First-principles data

When the (100) surface of CuGaAl (P4/nmm) (22.4 Å film) is calculated with LDA (remark: doubtful: it includes the strain energy of another functional's geometry), the surface energy γ is 1.39 J/m².
We ran vdW-DF2 on a Fe_Pd center in Al2 Cu2 Ir1 Pd1 Ti2 (P-4m2, No. 115) (1 in every 4 substituted) and found that its density of states within about 0.4 eV of the Fermi energy is 0.604 states/eV per atom.
When intermetallic Ta3NbMo4 (P4/mmm, No. 123) is calculated with r²SCAN, the density of states within about 0.4 eV of the Fermi energy is 0.707 states/eV per atom.
We ran N12 on a N_O center (next to 3 Sn) in manganese tin oxide (Mn2Sn3O8) (C2/m, No. 12) (1 in every 16 substituted) and found that its calculated occupied-unoccupied gap is 0.000 eV.
We ran MACE-MPA-0 (machine-learned potential) on intermetallic IrRhAl4 (C2/m, No. 12) and found that its lowest Γ-point phonon frequency excluding acoustic modes (imaginary reported as negative) is 65.95 cm-1.
We ran BEEF-vdW on a Sb_Ge center in nickel germanide (Ni2Ge) (P63/mmc, No. 194) (1 in every 12 substituted) and found that its substitutional energy is 0.68 eV.
When 1T-Ta2CS2 (P-3m1, No. 164) is calculated with LDA (remark: doubtful: it includes the strain energy of another functional's geometry), the formation energy from the elements is -1.08 eV/atom.
We ran BEEF-vdW on a Hf_Ti center (next to 7 Co and 7 Ti) in intermetallic Ti4Co3 (R-3, No. 148) (1 in every 16 substituted) (remark: doubtful: it includes the strain energy of another functional's geometry) and found that its substitutional energy is 0.18 eV.